First-principles data

formula & symmetry & case & theory & ionization potential [eV] \\
\hline
monoclinic AgH3NBr & P2_1/m & (010) facet, 14.8 Å thick film & HISS & 6.4 \\